With r2SCAN+rVV10, we obtain for BaSrTl4Se4 [P2/m] an E_f of -1.20 eV atom⁻¹.